Computed values

A15 V3Ir (space group Pm-3n), Ge substituting for Ir, 1 in 8
functional: MS-B86bl
density of electronic states g(E) within roughly 0.4 eV on either side of the Fermi level: 0.784 states/eV per atom

FeCoAl₂ (110) (space group Fm3̄m), 6.0 Å thin film
functional: r²SCAN
density of electronic states g(E) within roughly 0.2 eV on either side of the Fermi level: 0.646 states/eV per atom
spin polarization ratio near the Fermi energy: -38.32 %
max. atomic spin moment ms: 2.499 Bohr magnetons

MgAuBiTe₃ (space group P2₁/m), sodium-on-magnesium substitution, 1 of 4 replaced
functional: PBEsol
ΔE_sub: -0.1 eV

Sr2TiCrO6 (space group Fm-3m)
functional: r²SCAN
lattice parameter along the a axis: 7.718 Å

NbPtSi (space group Pnma)
functional: r2SCAN+rVV10
density of electronic states g(E) within roughly 0.4 eV on either side of the Fermi level: 0.524 states/eV per atom

TiPdGe (space group P6̄2m), cadmium-on-germanium substitution (next to 6 Pd and 3 Ti), 1 of 9 replaced
functional: PBEsol
ΔE_sub: 2.0 eV

Na₃Ca₃InP₄ (space group P6₃mc), neutral phosphorus-site vacancy (4-fold site), 44-atom supercell, referenced to the pure elements
functional: PBEsol
formation energy E_f: 2.9 eV

Hf₂IrAl₃ (space group R3̄m), neutral hafnium-site vacancy, 24 atoms/cell
functional: PBEsol
density of electronic states g(E) within roughly 0.4 eV on either side of the Fermi level: 0.652 states/eV per atom

Hf3Ge2 (space group P4/mbm), Co substituting for Hf (6-fold site), 8.33% Co
functional: PBEsol+DMFT
highest long-lived on-site d-electron moment in the paramagnetic (PM) phase: 0.291 Bohr magnetons
max. instantaneous d moment: 1.479 Bohr magnetons

Rh₃CoAl₄ (space group P4/mmm)
functional: MACE-MPA-0 (machine-learned potential)
volume: 13 Å³ per atom

delafossite CuAlO2 (space group R-3m), Bi substituting for Cu, 1 in 13
functional: PBEsol
net spin magnetization integrated over the cell: 2 Bohr magnetons

Ag₂CuSnTe₄ (space group I4̄2m)
functional: MACE-MPA-0 (machine-learned potential)
E_form: -0.2 eV per atom

CsAgBr₂, (100) thin film, approximately 10 Å thick, with Au on the outermost Ag sites
functional: vdW-DF3-opt1
E_vac − E_CBM: 3.5 eV

Mg₂Pb₂TeSSe₂ (space group P1̄)
functional: r2SCANh
computed bandgap: 1.6 eV

CdMg₃Te₄ (space group Pmm2)
functional: optB88-vdW
average electron effective mass: 0.15 m₀

CrFeSb₄ (110) (space group P2/m), 11.1 Å thin film
functional: HSE12s
workfunction: 4.6 eV

CuTa₂O₆ (space group P1̄)
functional: r2SCAN+D3(BJ)-ATM
remark: not the ground state
volume: 12 Å³ per atom

SnGe₄S₂Te₃ (112̄0) (space group R3m), 6.1 Å thin film
functional: r²SCAN
specific surface energy: 0.3 J/m²

In₃Ga₃P₂As₄ (space group Pm)
functional: r2SCAN+D4
orientationally averaged effective hole mass (harmonic average): 0.114 m₀
mixing energy relative to In₃PAs₂ and Ga₃PAs₂ in the Pm structure: 26.94 meV per atom

AgGa₂Al₃ (010) (space group C2/m), 4.3 Å thin film
functional: LDA
remark: doubtful
density of electronic states g(E) within roughly 0.2 eV on either side of the Fermi level: 0.446 states/eV per atom

ThNpO₂Se₂ (space group Imma)
functional: r2SCAN+SOC
net magnetic moment μ: 0.5 μB/atom

Ta₅Ru₆Ni (space group Immm)
functional: BEEF-vdW
remark: doubtful: it includes the strain energy of another functional's geometry
E_form: -0.3 eV per atom

ScHCl (space group R-3m), sheet, 2 layers
functional: HSE06+D3(BJ)
computed bandgap: 0.0 eV

Cs2NaFeCl6 double perovskite (space group Fm-3m), (110) surface, 14.5 Å film
functional: HSE06
net magnetic moment μ: 0.5 μB/atom